At the PBEsol ΔSCF on r²SCAN+rVV10 geometries level, a surface O atom (bonded to 3 La, and to C of the adsorbate; 0.4 Å above the adsorbate-free surface's top heavy atom) beside intact adsorbed hexafluoroacetylacetone (enol) on bare (0001)-oriented slab of hexagonal La2O3 (coverage 0.83 per nm²) (remark: its lab check passed, but had no case like this; the substrate's O line converged slowly; a little less sure, as it converged slowly) shows a core-level O 1s binding-energy shift (relative to the substrate's own line) of 2.37 eV.

At the r²SCAN on HSE06 geometries level, the complex formed by a beryllium dopant on a gallium site and a sulfur dopant on an oxygen site in monoclinic gallium oxide (charge 0, spin 1/2, on the Ga site with 4 O at a mean 1.84 Å and the O site with 3 Ga at a mean 1.91 Å, about Cs symmetry, nucleus: Ga with 5 O at 1.93 to 2.11 Å and 1 S at 2.32 Å, 2.32 Å from the atom with the most spin, mean of 2 alike) (remark: this charge is never the stable one) shows a quadrupole coupling eQVzz/h of ⁶⁹Ga of -8.53 MHz and a net spin on the atom (in its Voronoi cell) of -0.004 electrons.

According to HSE06-D3(BJ)//r²SCAN+rVV10, the ligand transfer Cl* + Ga(CH3)3 → CH3* + GaCl(CH3)2, which hands CH3 to a top Cu atom (originally bonded to 3 Cl) on CuCl(110) slab (1.60 nm² cell) (remark: r2SCAN+rVV10 missed its lab check on barriers; a higher saddle may lie on the way; a lower path may exist; other bonds change too; the product has a lower form; the whole slab distorted, so it may not be the real surface) has an overall barrier (largest rise from any state to a later one, desorption included) of 1.99 eV.

According to LDA, m-Hf0.5Zr0.5O2 (space group P21/c) with substitutional Al at 6.25% of cation sites and Cl at 3.12% of anion sites (stress-free, one quasi-random Hf15Zr15Al2O62Cl2 cell) (remark: not checked against measurements) has a mean optical permittivity of 5.09.

At the PBEsol on rescaled r²SCAN geometries level, an additional C atom in a-W2C (in one cell, at the highest saddle of the easiest endless path, with nearby atoms W 1.92, W 1.92, W 2.07, W 2.13 Å away, without zero-point energy) (remark: not checked against measurements; an unconverged hop may be higher; exchange with the host's own atoms wasn't searched, and may be easier; for H in metallic glasses such barriers are mostly above the measured ones; a learned potential made the glass) shows an activation energy of permeation (per atom, from diamond) of 2.52 eV and an activation energy of diffusion of 2.46 eV.

At the r²SCAN+rVV10 level, the band of the Si-O stretch of OH bonded to Si (mixed with the motion of the slab's own bonds; Si-O stretch of O bonded to Mo and Si; the lower in wavenumber of 2 such; 5 modes per cell) at the reacting site after the step O-H* + O-MoCl4* → (O)2MoCl3* + HCl (earlier: MoCl5 binds at O-H and loses Cl as HCl) on amorphous SiO2 with 4.1 OH per nm² (1.5 nm² cell) (remark: one small patch, and a learned potential made the glass; the product may have lower forms) shows a mean length of the stretching bonds of 1.610 Å, a Cartesian force constant between the bond's two atoms (along the bond) of 29.5 eV/Å² and a share of the named motion in the band of 53 %.

At the r²SCAN+rVV10//rev-vdW-DF2 level, the reaction MoHCp(CO)3* → MoH(cyclo[CCHCHCHCH])(CO)3* + H* on Mo(110) precovered with 1.7 (Cp) per nm² (1.75 nm² cell) (remark: the same calculation in rev-vdW-DF2 missed its lab check on clean surfaces' barriers; the barrier may be too high, as the path starts above the reactants' lowest state) shows an energy of the transition state relative to the gas-phase reactant of -4.29 eV.

At the harmonic transition-state theory on RPBE//rev-vdW-DF2 level, the reaction H2O* + O* → 2 OH* on Al/Rh-terminated RhAl(110) precovered with 6.9 Al(CH3) per nm² (1.01 nm² cell) (remark: an adsorbed state may be short-lived; the surface itself rearranges; the layer rearranges into a higher form than its reference, and a lower one may exist) shows a log10 of the forward rate constant in s⁻¹ (200 °C, per site at unit coverages) of -1.7, a log10 of the forward rate constant in s⁻¹ (300 °C, per site at unit coverages) of 0.3 and a log10 of the forward rate constant in s⁻¹ (400 °C, per site at unit coverages) of 1.7.